1. amorphous phase of HfSiO$_4$, one H2O molecule, at the transition state in one cell's bottleneck window, ringed by 2 hafnium, 5 silicon and 7 oxygen atoms, centered 1.82 Å from the nearest atom of the unperturbed matrix, closest approach 1.77 Å between hydrogen and oxygen: r2SCAN+rVV10 (remark: a learned potential made the glass; for the intact gas, which may also react with the glass) total Bader charge of the molecule 0.00 e, internuclear distance of the longest bond in the molecule 0.977 Å, largest single-atom displacement of the glass network 0.77 Å, strain energy stored in the glass 0.58 eV
2. intermediate in the gas-phase ligand metathesis ScCl$_3$ + BH$_3$ → ScHCl$_2$ + BH$_2$Cl, singlet state, old and new bonds both present: PW6B95-D3(BJ)//ωB97X-D3(BJ) (remark: not checked against measurements) enthalpy at 298 K with respect to the infinitely separated reactants -122.4 kJ mol⁻¹
3. rutile modification of TiO$_2$, (100) film clamped to the lattice of RhO2, space group Pnn2: r2SCAN+rVV10 (remark: not checked against measurements) O contribution to the valence band maximum 1, titanium character of the conduction-band-edge states 0.95, oxygen character of the conduction-band-edge states 0.05
4. interstitial H in amorphous In-Ga-Zn oxide (In:Ga:Zn = 3:1:1), charge -1, with H bonded to Zn at 1.57 Å, In at 1.98 Å, and 2.42 Å from the nearest O: DFT (r2SCAN) (remark: a learned potential made the glass; this method's wavenumbers just missed their lab check) highest H vibrational frequency in the harmonic approximation 1782 1/cm, Bader charge of the hydrogen atom -0.43 e
5. Si–O bond cleavage by aqueous NH$_2$O⁻ in the low-k organosilicate cluster model Si(CH$_3$)(OH)$_2$-OSiH$_3$, 1 M etchant, 3 more waters treated explicitly, associative channel: LC-ωPBE-D3(BJ)/SMD//B3LYP-D4 (remark: this method missed its lab check; the change with temperature is unreliable) log10 k (Eyring, per bond, k in s⁻¹, 80 °C, 1 M etchant) 3.3
6. InGaZnO$_4$ (amorphous), O atom (bonded to 2 In and 1 Ga; 3.35 Å from the defect) at interstitial H (charge -1; as H on metal; nearest metals Ga at 1.6 Å, Ga at 2.6 Å, In at 2.7 Å, Zn at 2.9 Å and Ga at 3.0 Å): DFT (r2SCAN) (remark: such values missed their lab check; a learned potential made the glass; usually not the lowest form at this charge) ¹⁷O C_Q 5.90 MHz, quadrupole asymmetry parameter η 0.40
7. Ge(110) surface with all other surface sites capped by H, reaction H2Se(g) → SeH* + H* (dissociative adsorption) at two bonded surface atoms (bare Ge and bare Ge), surface cell area 1.36 nm²: r2SCAN+rVV10 (remark: not checked against measurements) E$_{ads}$ before reaction (negative = bound) -0.73 eV, energy change on going from the separated reactants to the product -2.05 eV
8. pair of neutral V and Ta atoms in vacuum, lowest electronic state found, relative to the separated-atom limit: scalar-relativistic r2SCAN (remark: not checked against measurements) pair potential V(r) at r = 0.7 Å 637.5 eV, pair potential V(r) at r = 0.8 Å 359.9 eV, pair potential V(r) at r = 0.9 Å 206.5 eV
9. TiAl (P4/mmm), free-standing 0.46 nm thick (111) film, indices of the four-atom cell, 2 atomic layers: DFT (r2SCAN) (remark: a lower magnetic state may have been missed; magnetic here, unlike the bulk, perhaps spuriously) density of states at the Fermi level 0.752 states/(eV atom)
10. Sc-substituted wurtzite AlN (37.5% cation-site substitution), stress-free, single Al$_{30}$Sc$_{18}$N$_{48}$ special quasirandom structure, collective polarization reversal through the hexagonal-BN-like intermediate: DFT-PBEsol (remark: not checked against measurements; probably an upper bound) switching barrier E$_b$ 36.5 meV per formula unit
11. an extra Mg atom in amorphous AlN, charge +2, Fermi level at mid-gap, mean over cells' lowest sites: r2SCAN+rVV10 on r2SCAN geometries (remark: not checked against measurements; a learned potential made the glass; the glass settled further in some cells) insertion energy relative to bulk Mg -0.03 eV, formation energy with μ_Mg set to the energy of an isolated Mg atom -1.84 eV
12. polar orthorhombic (Pca21) ZrO$_2$ with Ta on 6.25% of the cation sites and N on 3.12% of the anion sites, zero stress, single Zr$_{30}$Ta$_2$O$_{62}$N$_2$ SQS, single domain, axis 1 ∥ long axis, axis 3 ∥ P (fluorite reference): hybrid DFT (HSE06) (remark: not checked against measurements) piezoelectric stress constant e33 -1.43 C/m², piezoelectric stress constant e31 -2.36 C/m², piezoelectric stress constant e32 -1.94 C/m², piezoelectric stress constant e15 -0.41 C/m², piezoelectric stress constant e24 0.69 C/m²
13. supported Cu_4 cluster on bare InP(110), lowest-lying isomer found, unreacted with the support: DFT-PBEsol (remark: the same calculation in r2SCAN+rVV10 missed its lab check; an atom lies within the surface; rests on an intact structure that is metastable against reacting with the surface) formation energy per atom with respect to bulk metal 0.75 eV, energy released per atom on forming the adsorbed cluster from free gas-phase atoms (positive if exothermic) 3.32 eV, binding energy relative to separate adsorbed clusters of 2 and 2 atoms (positive if bound) 0.54 eV
14. (101) surface of α-cristobalite SiO$_2$ with a single-silanol density of 4.9 nm⁻², N atom (in C6H19BHfN3O2; bonded to 2 C and Hf; one of 3 alike) of the adsorbed product of the step B-O-H* + Hf(NMe2)4 → B-O-Hf(NMe2)3* + HNMe2 (earlier: BCl3 binds at O-H and loses Cl as HCl, then H2O replaces the grafted group's Cl with OH, releasing HCl (twice)), adsorbed at an areal density of 0.61/nm²: HSE06 ΔSCF on r2SCAN+rVV10 geometries (remark: its lab check passed, but had no case like this; the product may have lower forms) E$_B$(N 1s) (adsorbate-free surface E$_{vac}$ = 0, calibrated to one experimental line) 402.98 eV
15. pre-reaction adduct of MoOCl$_4$ with the OSiH$_2$OSiH$_2$ ring en route to MoO(OSiH$_2$OSiH$_2$Cl)Cl$_3$ in the gas phase, singlet; second reactant: a molecular model of a siloxane ring of two Si; surface modeled: silica: PW6B95-D3(BJ)//ωB97X-D3(BJ) (remark: not checked against measurements) enthalpy at 298 K with respect to the infinitely separated reactants -77.6 kJ mol⁻¹
16. Gd,Ta-codoped polar orthorhombic Hf$_{0.5}$Zr$_{0.5}$O$_2$ (Pca2₁) with 12.5% Gd and 12.5% Ta on the cation sites, zero stress, single Hf$_{12}$Zr$_{12}$Gd$_4$Ta$_4$O$_{64}$ SQS, single domain, axis 1 ∥ long axis, axis 3 ∥ P (fluorite reference): r2SCAN+rVV10 (remark: not checked against measurements) piezoelectric stress constant e33 -1.87 C/m², piezoelectric stress constant e31 -2.05 C/m², piezoelectric stress constant e32 -1.82 C/m², piezoelectric stress constant e15 -0.29 C/m², piezoelectric stress constant e24 0.75 C/m²
17. rhombohedral AlF$_3$, substitutional Na impurity at the Al site: DFT (r2SCAN) (remark: this charge state isn't settled) r$_{min}$(Na–F), charge state q = -1 1.99 Å, off-center displacement of Na (charge state -1) 0.24 Å, r$_{min}$(Na–F), charge state q = -2 2.08 Å, off-center displacement of Na (charge state -2) 0.00 Å
18. Ni(cyclo[CCHCHCHCH]) adsorbed on Ni-terminated δ-Ni2Si(100) (axes b < a < c): rev-vdW-DF2 net adsorbate charge (Bader partitioning of the electron density) -0.60 e, ΔΦ$_{ads}$ at an area of 1.05 nm² per adsorbate -0.42 eV, highest harmonic wavenumber of the adsorbate 3077 1/cm
19. the Σ35 (513)[11-2] symmetric tilt grain boundary in fcc Ir: r2SCAN + Landauer transport (remark: this method missed its lab check) RA 0.514 fΩ m², mean probability of electron backscattering at the interface 51.1 %, Landauer G/A 0.9944 ×10¹⁵ S/m²
20. gas-phase dissociative ionization e⁻ + Ir(Me-amd)(cod) → Ir(Me-amd) + cod⁺ + 2 e⁻, Me-amd: N,N'-dimethylacetamidinato, cod: 1,5-cyclooctadiene: PBE0-D3(BJ)//ωB97X-D3(BJ) (remark: not checked against measurements) reaction threshold energy from thermochemistry at 0 K 13.44 eV
21. an isolated pair of neutral Ir and Hg atoms, lowest electronic state found, relative to the separate atoms: scalar-relativistic r2SCAN (remark: not checked against measurements; lacks spin-orbit coupling, which matters here) pair potential V(r) at r = 2 Å 3.386 eV, pair potential V(r) at r = 2.2 Å 0.566 eV, pair potential V(r) at r = 2.4 Å -0.540 eV, pair potential V(r) at r = 2.6 Å -0.805 eV
22. gaseous Ni(OH)2⁺, quartet, cation of: dihydroxonickel: ωB97X-D3(BJ) Hirshfeld charge on Ni 0.80 e, Hirshfeld partial charge of each hydroxide ligand 0.10 e, Hirshfeld spin density on Ni 1.83, Hirshfeld spin population ρ$_s$ of each hydroxo group 0.59
23. reaction HfH⁺(g) → Hf(g) + H⁺(g): ωB97M-V//ωB97X-D3(BJ) (remark: not checked against measurements; includes a large, rough spin-orbit shift; spin-contaminated; an atom's spin-orbit lowering may be too small) D(0 K) 9.44 eV
24. a-InGaZnO (In:Ga:Zn = 2:1:1), In atom (bonded to 6 O; 3.89 Å from the defect) at an O vacancy (charge +2; the missing O was bonded to 1 In, 1 Ga and 2 Zn; nearest metals Zn at 1.9 Å, In at 2.4 Å, Zn at 2.8 Å, Ga at 2.8 Å and Ga at 3.6 Å): LAK on r2SCAN geometries (remark: such values missed their lab check, which had only other elements; a learned potential made the glass; includes a lasting rearrangement of the glass) ¹¹⁵In NQCC (C_Q) -190 MHz
25. hydrogenated amorphous carbon (a-C:H, 36 at.% H, C$_{96}$H$_{54}$ cell), one H2O molecule, guest in the ring of 21 C forming one cell's bottleneck, centered 1.31 Å from the nearest atom of the guest-free glass, with a closest H–C contact of 1.73 Å: r2SCAN+rVV10 (remark: not checked against measurements; the glass is a bond-switching model; for the intact gas, which may also react with the glass) activation energy of permeability (peak of the lowest-barrier path across the glass, gas-phase reference) 0.85 eV, diffusion barrier (highest point on the lowest-barrier path through the glass, relative to the lowest-energy site) 1.40 eV, zero-point vibrational energy correction to the permeation barrier height 0.08 eV
26. hydroxylated α-Al$_2$O$_3$(0001) (15.3 bridging OH/nm²), band of the bend of CH bonded to two C and Hf (the 2nd highest in wavenumber of 8 such; one mode per cell) at the reacting site after the step O-H* + Hf(MeCp)2Me(OMe) → O-Hf(MeCp)2(OMe)* + CH4, 1.4 nm² supercell: DFT-PBEsol (remark: not checked against measurements; the product may have lower forms) out-of-plane IR intensity per cell 0.3 km/mol
27. aqueous [RuF6]³⁻, octahedral, doublet: ωB97M-V/SMD//B3LYP-D4 with no outer waters lowest Ru–F WBI 0.37, greatest Wiberg index W(Ru–F) 0.38
28. Be-substituted wurtzite ZnO (8.33% cation-site substitution), (0001) film, -1% epitaxial strain, one Zn$_{44}$Be$_4$O$_{48}$ SQS supercell: r2SCAN+rVV10 mean Z*$_⊥$(Zn), perpendicular to c 2.05 e, mean Z*$_{33}$ of Zn (3 ∥ c) 2.13 e, mean Z*$_⊥$(Be), perpendicular to c 1.95 e, mean Z*$_{33}$ of Be (3 ∥ c) 2.00 e, mean Z*$_⊥$(O), perpendicular to c -2.05 e, mean Z*$_{33}$ of O (3 ∥ c) -2.12 e
29. amorphous phase of Al$_2$SiO$_5$, one triplet O2 molecule, at the bottleneck of one cell, ring of 3 Al, 3 Si and 6 O atoms, centered 1.58 Å from the nearest atom of the unperturbed glass, shortest contact O–O 2.38 Å: r2SCAN on r2SCAN+rVV10 geometries (remark: not checked against measurements; a learned potential made the glass; bonds of the glass change; the search can miss sites where the gas takes an electron or reacts) activation energy of permeability (peak of the lowest-barrier path across the glass, gas-phase reference) 2.06 eV, diffusion barrier (highest point on the lowest-barrier path through the glass, relative to the lowest-energy site) 2.12 eV
30. amorphous phase of ZrSiO$_4$, reaction Zr-O + H2O → Zr-OH + H-O of one molecule with one Zr-O bond, at one 1.99 Å bond picked as typical, with the attacked Zr bonded to 8 O, and the leaving O to 1 Si and 1 Zr at an angle of 160° to the bond, with the molecule beside it, before it reacts: r2SCAN+rVV10 (remark: a learned potential made the glass; other bonds change too) q$_{Bader}$(attacked Zr) 2.70 e, Bader charge of the leaving oxygen -1.49 e, Bader charge on the O atom of the molecule -1.36 e, transferred-H Bader charge 0.68 e
31. gaseous Sn(SMe)4, name: tetrakis(methanethiolato)tin: binary-encounter-Bethe (BEB) theory on Hartree-Fock orbitals with an ωB97M-V threshold (remark: not checked against measurements) electron-impact ionization rate constant (Maxwellian EEDF, T$_e$ = 2 eV) 1.6e-15 m³/s, electron-impact ionization rate constant (Maxwellian EEDF, T$_e$ = 3 eV) 1e-14 m³/s, electron-impact ionization rate constant (Maxwellian EEDF, T$_e$ = 5 eV) 5.5e-14 m³/s, electron-impact ionization rate constant (Maxwellian EEDF, T$_e$ = 10 eV) 2.5e-13 m³/s
32. hexagonal C1 W1 (P$\bar{6}$m2, No. 187), freestanding nanowire (growth direction [10$\bar{1}$0], diameter 1.19 nm), 54 atoms/cell, cell formula W$_{27}$C$_{27}$: DFT (r2SCAN) proportion of bulk bonds up to 2.64 Å long missing from the unrelaxed as-cut structure 19 %, fraction of undercoordinated atoms in the ideal bulk-cut structure 52 %